Calculated properties

BO4Ta (I4_1/amd) by DFT (PBEsol) -> energy of formation -2.8 eV per atom
Pt2SSe5Zr (P3m1) by HSE06+D3(BJ) -> energy of formation -0.8 eV per atom